formula, symmetry, system, functional, calculated E_g (direct) [eV]
MgV2O6, C2/m, "(010) surface, 5.2 Å film", HSEsol, 4.118